First-principles data

decomposition of adsorbed Rh(CH2CHCH2)2(CH2CHCH) to adsorbed Rh(CH2CHCH2)2 and adsorbed CH2CHCH on the Rh(100) surface
functional: harmonic transition-state theory on optB88-vdW//rev-vdW-DF2
remark: the same calculation in rev-vdW-DF2 missed its lab check on barriers; a bond is so stretched that an adsorbate may be little more than its pieces; the path may not begin at the reactant's pose
log10(k1/s⁻¹), forward step, T = 200 °C: 11.3
log10(k1/s⁻¹), forward step, T = 300 °C: 11.7
log10(k1/s⁻¹), forward step, T = 400 °C: 11.9